DFT results

Compound  Symmetry  System  Theory  Remark  Result
the gas-phase reaction BMe2(NHiPr) → BMe2 + NHiPr  -  -  PBE0-D3(BJ)  -  B-N distance to the leaving ligand in the reactant 1.399 Å; total Wiberg-Mayer bond order to the leaving ligand 1.37; relaxed force constant of the bond that breaks 632 N/m; Bader charge on the leaving ligand in the reactant -0.72 e; electronic dissociation energy to unrelaxed fragments 565 kJ/mol
an isolated pair of neutral Ar and Cd atoms  -  lowest electronic state found, head-on collision, by centre-of-mass energy  scalar-relativistic PBE0  not checked against measurements  distance of closest approach (at 1 eV) 2.452 Å; distance of closest approach (at 3 eV) 2.075 Å; distance of closest approach (at 10 eV) 1.702 Å; distance of closest approach (at 30 eV) 1.392 Å; distance of closest approach (at 100 eV) 1.069 Å; distance of closest approach (at 300 eV) 0.817 Å
the gas-phase reaction Sc(NMe2)3 → ScH(NMe2)2 + MeN=CH2  -  -  PBE0-D3(BJ)  not checked against measurements  reaction enthalpy at 298 K 202.9 kJ/mol; reaction entropy at 298 K and 1 bar 174 J/(mol K)
W(110) + 4.7 Cl/nm² (adsorbed on the bare surface)  -  reaction Cl(g) → Cl(surface), 0.85 nm² cell  rev-vdW-DF2//r2SCAN+rVV10  r2SCAN+rVV10 missed its lab check  mean reaction energy (from zero up to this coverage) -4.24 eV
4H-SiC (P63mc) with As on 1.56% of the C sites (7.6×10²⁰ cm⁻³)  -  periodic array of neutral dopants, site beside 4 Si (hexagonal), at the undoped r2SCAN lattice, site symmetry 3m, no spin-orbit coupling  HSE06 on r2SCAN geometries  not checked against measurements; another form is close in energy, and other methods may prefer it  shift of the valence band edge on doping (aligned at the host's cores) 0.035 eV; spectral weight kept by the valence band edge 93 %; share of the valence band edge on As 4.7 %; shift of the conduction band edge on doping (aligned at the host's cores) -0.094 eV; spectral weight kept by the conduction band edge 92 %; share of the conduction band edge on As 1.4 %
clean Mo(110) surface  -  O atom (bonded to C, and to 2 Mo of the surface; one of 2 alike) of intact adsorbed tricarbonyl(1,3-cyclohexadiene)ruthenium, coverage 0.89 per nm²  PBEsol ΔSCF on r2SCAN+rVV10 geometries  not checked against measurements  core-level O 1s binding-energy shift (relative to O bonded to C in gaseous Ru(chd)(CO)3, after adding the adsorbate-free surface's work function) -2.90 eV
glassy InGaZnO₄  -  O atom (bonded to 1 Ga and 2 Zn; 3.64 Å from the defect) at an O vacancy (charge +2; the missing O was bonded to 2 In and 2 Zn; nearest metals Zn at 2.2 Å, In at 2.3 Å, In at 2.4 Å, Zn at 2.5 Å and Zn at 3.4 Å)  HSE06 on r2SCAN geometries  such values missed their lab check; a learned potential made the glass  quadrupole coupling C_Q of ¹⁷O 5.26 MHz
substitutional N at the O site in a-InGaZnO with In:Ga:Zn = 2:1:3  -  at an O site originally bonded to Ga at 1.86 Å, Zn at 1.95 Å, Ga at 1.95 Å  DD-PBE0  a learned potential made the glass; not checked against measurements, and a related check on crystals missed; a single hole may be bound too weakly; one site in one model  transition level below conduction band (+1/0) 0.74 eV; transition level below conduction band (0/-1) 1.35 eV; transition level above valence band (+1/0) 2.25 eV; transition level above valence band (0/-1) 1.64 eV
bare bixbyite Y2O3(111)  -  reaction Y* + 3 Hhfac(g) → Y vacancy holding 3 H + Y(hfac)3(g) at a top Y atom (originally bonded to 5 O), 1.94 nm² cell  r2SCAN+rVV10  this method missed its lab check on which materials etch  overall reaction energy per atom removed -2.11 eV
isolated system of one neutral arsenic atom and one neutral lead atom  -  lowest electronic state found, relative to the separate atoms  scalar-relativistic CCSD(T)  not checked against measurements; lacks spin-orbit coupling, which matters here  interaction energy (1.1 Å apart) 144.2 eV; interaction energy (1.2 Å apart) 91.79 eV; interaction energy (1.3 Å apart) 58.93 eV; interaction energy (1.4 Å apart) 37.84 eV; interaction energy (1.5 Å apart) 24.00 eV; interaction energy (1.6 Å apart) 14.80 eV
ZnO (wurtzite), Li content 4.17% and Al content 4.17% of cation sites  -  stress-free, one quasi-random Zn44Li2Al2O48 cell  r2SCAN+rVV10  not checked against measurements  electromechanical coupling kt² 8.8 %
F-43m 3C-SiC with In impurities filling 3.7% of the Si sites (N_In = 1.8×10²¹ cm⁻³)  -  periodic array of neutral dopants, at the undoped r2SCAN lattice, no spin-orbit coupling  LAK on r2SCAN geometries  not checked against measurements; its carriers are neither clearly free nor bound; the valence band edge is ill-defined  theoretical mean energy of the majority-spin impurity band in the gap (above the valence band edge) 0.11 eV; theoretical bottom of the majority-spin impurity band in the gap (above the valence band edge) -0.07 eV; theoretical top of the majority-spin impurity band in the gap (above the valence band edge) 0.29 eV; filling of the majority-spin impurity band in the gap 98 %; share on In of the majority-spin impurity band in the gap 13 %; share on In's neighbors of the majority-spin impurity band in the gap 33 %
α-cristobalite SiO2(101) with 4.9 single silanols per nm²  -  reaction O-Mo(NtBu)2(NMe2)* + H2O → O-Mo(NtBu)2(OH)* + HNMe2 (co-reactant's ligand exchange; following O-H* + Mo(NtBu)2(NMe2)2 → O-Mo(NtBu)2(NMe2)* + HNMe2; the grafted Mo is bonded to one O of the surface), 1.63 nm² cell  transition-state theory on ωB97M-V//r2SCAN+rVV10  r2SCAN+rVV10 missed its lab check on barriers; the products lie above the transition state  log10 of the rate of crossing the barrier in s⁻¹ (from the gas at 1 Torr, per free site, 100 °C) 2.7; log10 of the rate of crossing the barrier in s⁻¹ (from the gas at 1 Torr, per free site, 200 °C) 2.3; log10 of the rate of crossing the barrier in s⁻¹ (from the gas at 1 Torr, per free site, 300 °C) 2.1; log10 of the rate of crossing the barrier in s⁻¹ (from the gas at 1 Torr, per free site, 400 °C) 2.0; log10 of the rate constant of crossing the barrier in s⁻¹ (from the adsorbed state, 100 °C) 5.5; log10 of the rate constant of crossing the barrier in s⁻¹ (from the adsorbed state, 200 °C) 6.8
clean Al(111) surface  -  F atom (in F5Mo; bonded to Mo) of the adsorbed product of the step MoF6 → MoF5* + F*, coverage 0.91 per nm²  r2SCAN on r2SCAN+rVV10 geometries  the product may have lower forms; a charge-transfer final state, so the main line may lie higher  Bader charge of F (with the core hole, counting its charge) 0.01 e; adsorbate's gain of Bader electrons with the core hole (which overstates the charge transfer) 1.02
a-InGaZnO (In:Ga:Zn = 1:2:1)  -  O atom (bonded to 1 In, 1 Ga and 1 Zn; 3.79 Å from the defect) at interstitial H (charge -1; as H on metal; nearest metals Ga at 1.6 Å, Zn at 2.1 Å, Ga at 2.7 Å, Ga at 3.1 Å and Ga at 3.2 Å)  HSE06 on r2SCAN geometries  such values missed their lab check; a learned potential made the glass; usually not the lowest form at this charge; includes a lasting rearrangement of the glass  quadrupole coupling C_Q of ¹⁷O 5.78 MHz
sublimation 1/2 Al2(C7H13N2)2(Me)4(s) → AlC9H19N2(g) (C7H13N2 has SMILES CC(C)[N-]C1=NCCC1)  -  molecular crystal, space group P21/c, 2 formula units per primitive cell  PBE0-D4//rev-vdW-DF2  the same calculation in rev-vdW-DF2 missed its lab check on differences between like compounds  static sublimation energy (no vibrations) 118.5 kJ/mol; sublimation enthalpy at 298 K 111.4 kJ/mol
(0001) face of ruthenium with 25% of its hcp hollows filled by oxygen in a 2×2 superstructure  -  C atom (bonded to H, 2 C and Hf; one of 10 alike) of intact adsorbed HfCp2Me2, coverage 0.99 per nm²  PBEsol ΔSCF on r2SCAN+rVV10 geometries  its lab check passed, but had no case like this; at best metastable, as a reacted form is lower; the hole is probably overscreened in this small cell  core-level C 1s binding energy (from the Fermi level, calibrated to one measured line) 285.28 eV
elemental silicon  Fd3̄m, #227  ordered Ge-for-Si substitution (1 per 16 Si sites), neutral Si15Ge cell of symmetry F-43m, in tension along [111], other stresses relaxed  r2SCAN  -  strain energy (at 1% tensile strain) 1.2 meV/atom; strain energy (at 2.5% tensile strain) 7.4 meV/atom; strain energy (at 5% tensile strain) 28.7 meV/atom; strain energy (at 7.5% tensile strain) 62.5 meV/atom; strain energy (at 10% tensile strain) 107.1 meV/atom; strain energy (at 12.5% tensile strain) 160.4 meV/atom
α-titanium  P6₃/mmc, #194  P on a lattice site  PBEsol  this method missed its lab check  lowest principal value of the elastic dipole (positive if it expands the crystal) -7.5 eV; middle principal value of the elastic dipole (positive if it expands the crystal) -6.9 eV; highest principal value of the elastic dipole (positive if it expands the crystal) -6.9 eV
polar orthorhombic (Pca21) Hf₀.₅Zr₀.₅O₂ with Ba on 3.12% of the cation sites and compensating vacancies on 1.56% of the O sites  -  (001) film at -3% biaxial strain, one quasi-random Zr16Hf15BaO63 cell, single domain, axis 1 the long one and 3 along the polarization as counted from fluorite  r2SCAN+rVV10  not checked against measurements; functionals disagree widely  piezoelectric constant e33 -0.69 C/m²
reaction Ir(CH3C(O)CHC(CH2)O)(acac)* → Ir(acac)* + CH3C(O)CHC(CH2)O* on Al/Ir-terminated IrAl(110)  -  acac: acetylacetonate  optB88-vdW//rev-vdW-DF2  this method puts whole depositions too far uphill  reaction energy (each species adsorbed separately) -0.10 eV
aqueous conversion of [NiF4(H2O)2]²⁻ (distorted octahedral, triplet) to [NiF4]²⁻ (tetrahedral, triplet)  -  balanced by liquid water  r2SCAN-D4/SMD//B3LYP-D4 with no outer waters  not checked against measurements; a species may have a lower form  standard Gibbs energy change at 25 °C 19.9 kJ/mol
Laves phase RbBi₂  -  r2SCAN structure  HSE06 + Boltzmann transport with a constant mean free path  the same calculation in r2SCAN missed its lab check; without dispersion, so weakly bound layers or chains may lie too far apart  ordinary weak-field Hall coefficient at 295 K (negative if electron-like) -0.572 ×10⁻¹⁰ m³/C
a vacancy of N at the 180° domain wall on (21-30) in wurtzite AlN  -  an IDB* with a kink every 2½ cells, whose step moves those kinks, at +4% biaxial strain across the polar axis, charge +1, one defect per 83 Å² of wall  PBEsol on r2SCAN+rVV10 geometries  not checked against measurements  barrier for the same area of wall without the defect 0.581 eV
a Si dangling bond (backed by one Ge, one O and one Si) near the interface of SiO2 on Si0.5Ge0.5(001) strained to Si  -  0.7 Å into the Si0.5Ge0.5 from interface 2, total charge 0, reaction: Si• + H2 → Si-H + H  HSE06  one path at one site in one model; the released atom ends up bonded, not free; this method missed its lab check  energy of the initial state relative to the neutral dangling bond alone and H2 in the gas 0.59 eV; energy of the transition state relative to the neutral dangling bond alone and H2 in the gas 1.04 eV; energy of the final state relative to the neutral dangling bond alone and H2 in the gas 0.44 eV; reaction energy from separated reactants to separated products 1.21 eV
theta-aluminum(III) oxide  -  Al vacancy complexed with the O vacancy, charge -2, spin 1/2, on the Al site with 4 O at a mean 1.77 Å and the O site with 3 Al at a mean 1.83 Å, about Cs symmetry, nucleus: Al with 6 O at 1.81 to 2.08 Å, part of the defect, 7.49 Å from the atom with the most spin  HSE06  -  quadrupole coupling eQVzz/h of ²⁷Al -12.0 MHz; field-gradient asymmetry η 0.53; net spin on the atom (in its Voronoi cell) 0.000 electrons
monoclinic HfO2  P21/c  H on O's site, threefold O site, charge -1, H relaxed off the site, no free-carrier scattering, 1e20 defects/cm³  r2SCAN + T-matrix and Boltzmann transport  this method missed its lab check on dopants that give free carriers; the defect's scattering is probably a little low; the change in the bonds probably reaches beyond the atoms calculated; the host's anharmonic force constants fit less well than usual  mean phonon-defect scattering rate (1.5 THz) 9.5 ns⁻¹; mean phonon-defect scattering rate (2 THz) 60 ns⁻¹; mean phonon-defect scattering rate (3 THz) 85 ns⁻¹; mean phonon-defect scattering rate (4 THz) 71 ns⁻¹; mean phonon-defect scattering rate (6 THz) 73 ns⁻¹; mean phonon-defect scattering rate (8 THz) 89 ns⁻¹
aqueous oxidation of the Si-Si bond of Si(SiH3)F2-SiH3 (a cluster model of silicon) by H2O2 with H3O⁺  -  3 further explicit waters, etchant at 1 mol/L, its parts already together, multistep oxidation  PBE0-D3(BJ)/SMD//B3LYP-D4  this method missed its lab check; the change with temperature is unreliable  log10 of the Eyring rate per bond in s⁻¹ (80 °C, 1 mol/L of preassociated etchant) 0.8
Mo substituting for Ta in amorphous Ta₅₀N₃₂O₁₈  -  mean over sites  RPBE on r2SCAN geometries  not checked against measurements; a learned potential made the glass; the electronic state varies in some hops; sites were chosen for an easy hop of the host's atom  barrier to hop into a neighbouring Ta vacancy 1.52 eV
electron-impact ion-pair formation from gas-phase As(OH)₃ yielding As(OH)₂⁺ and OH⁻  -  -  CCSD(T)//ωB97X-D3(BJ)  not checked against measurements  thermochemical threshold energy at 0 K 9.67 eV
W interstitial in a-TaN  -  relaxed from the largest voids, mean over sites  RPBE on r2SCAN geometries  not checked against measurements; a learned potential made the glass; the glass settled further at some sites  solution energy (against bulk W) 1.35 eV
α-AlF3  R-3c  interstitial O, with the pure elements as reservoirs  HSE06  a lower state may be missing; not checked against measurements  formation energy with Fermi level in mid gap 3.21 eV; most stable charge with Fermi level in mid gap 0.00 e; formation energy with Fermi level at valence band top (charge +1) 1.21 eV; formation energy with Fermi level at valence band top (charge 0) 3.21 eV; formation energy with Fermi level at valence band top (charge -1) 9.44 eV